Computed values

Experimentally, TaC (Fm-3m) has a work function of 3.8 eV.
Task: estimate the optB88-vdW result for a (1 1 0)-oriented surface of B1 TaC (thickness t = 7.9 Å).
Answer: work function 4.36 eV

Q: What does r²SCAN give for a (1 0 0)-oriented surface of PtPdSi2 (Pmn21) (thickness t = 5.3 Å)?
A: The work function is 4.74 eV.

Task: estimate the PBEsol result for Al substituting for Ti in a sheet of TiS2 (14.3% Al).
Answer: work function 6.30 eV

Task: estimate the HSE03 result for a (11-20)-oriented surface of VSe (P63/mmc) (thickness t = 7.3 Å) (remark: not the ground state; doubtful: this k-mesh is coarse for a metal).
Answer: work function 4.23 eV

Task: estimate the LDA result for a sheet of GeSSe (P3m1) (3 layers) (remark: doubtful).
Answer: work function 5.70 eV

Task: estimate the PBE result for a (1 1 0)-oriented surface of MnNiAs (F-43m) (thickness t = 4.0 Å).
Answer: work function 4.31 eV

Q: What does PBE give for the (100) surface of CoB (Pnma) (7.6 Å film)?
A: The work function is 4.35 eV.

Q: What does r2SCAN+rVV10 give for a free-standing 2D crystal of PdNb2S6 (C2/m) (2-layer)?
A: The work function is 5.77 eV.

Task: estimate the PBEsol result for a (1 0 0)-oriented surface of PdNiGe2 (Pmn21) (thickness t = 5.3 Å).
Answer: work function 4.43 eV

Task: estimate the PBE result for a (1 1 0)-oriented surface of MoRu2Al (Fm-3m) (thickness t = 8.6 Å).
Answer: work function 4.70 eV

Task: estimate the rev-vdW-DF2 result for a slab cut parallel to the (110) plane of ScAg (approx. thickness 10 Å, Zn instead of the outermost Sc).
Answer: work function 4.30 eV

Q: What does PBEsol give for a (111) film of PtSn2 (about 11 Å thick)?
A: The work function is 4.20 eV.

In the lab, PtSi (Pnma) shows a work function of 5.4 eV (300 K).
Q: What does PBEsol give for the (001) surface of orthorhombic PtSi (Pnma) (5.9 Å film)?
A: The work function is 4.74 eV.

Q: What does LDA give for a (1 0 0)-oriented surface of AgCuNiSn (Pmn21) (thickness t = 8.9 Å)?
A: The work function is 4.78 eV.

Task: estimate the PBEsol result for a (0 1 0)-oriented surface of TiNbSi4 (P21/m) (thickness t = 3.6 Å).
Answer: work function 4.43 eV

Task: estimate the PBEsol result for a (11-20)-oriented surface of Ni2GaAl2 (P3m1) (thickness t = 4.0 Å).
Answer: work function 4.66 eV

Q: What does PBEsol give for a (1 0 0)-oriented surface of Cu3Ti-type Cu3Sn (thickness t = 4.3 Å)?
A: The work function is 4.59 eV.

Q: What does PBE give for a (0 1 0)-oriented surface of ordered Hf0.5Ti0.5Si (P21/m) (thickness t = 5.5 Å)?
A: The work function is 3.98 eV.

Q: What does optB88-vdW give for a free-standing 2D crystal of W2NbS4Se2 (Cm) (2-layer)?
A: The work function is 5.80 eV.

Q: What does PBEsol give for a (0 0 1)-oriented surface of Cu5Zn2 (C2/m) (thickness t = 11.6 Å)?
A: The work function is 4.61 eV.

Q: What does r²SCAN give for a (0001)-oriented surface of hexagonal PrH3O3 (thickness t = 3.7 Å)?
A: The work function is 2.78 eV.

Task: estimate the PBEsol result for a (11-20) film of Ca2N (about 9 Å thick, with Ba for the outermost Ca).
Answer: work function 2.01 eV

Task: estimate the LDA result for a free-standing 2D crystal of PbSiAs2 (R3m) (2-layer) (remark: doubtful).
Answer: work function 3.83 eV

Task: estimate the PBE result for a (1 1 1)-oriented surface of antifluorite Ir2P (thickness t = 9.7 Å).
Answer: work function 4.96 eV

Q: What does PBE give for the (110) surface of TaNbRu2 (P4/mmm) (4.3 Å film)?
A: The work function is 4.34 eV.

Q: What does LDA give for a (1 0 0)-oriented surface of RuNi (C2/m) (thickness t = 4.2 Å)?
A: The work function is 5.35 eV.

Q: What does PBEsol give for the (110) surface of Al2MnCu (P4/mmm) (4.0 Å film)?
A: The work function is 4.58 eV.

Task: estimate the r²SCAN result for a (1 0 0)-oriented surface of Ru2Cu3Al5 (C2/m) (thickness t = 18.2 Å).
Answer: work function 4.57 eV

Q: What does PBEsol give for a slab cut parallel to the (001) plane of FeMoSi2 (approximately 9 Å thick, indexed in the ordered unit cell, with Cr on the outermost Mo sites)?
A: The work function is 4.18 eV.

Q: What does PBE give for a (11-20)-oriented surface of ordered Mg0.5Zn0.5O (R-3m) (thickness t = 4.6 Å)?
A: The work function is 4.57 eV.

Task: estimate the PBEsol result for a (1 1 0)-oriented surface of eta-AuSn4 (Ccce) (thickness t = 11.6 Å).
Answer: work function 4.19 eV

Q: What does LDA give for a slab cut parallel to the (0001) plane of TaGe2 (approx. thickness 9 Å, As instead of the outermost Ge)?
A: The work function is 4.69 eV.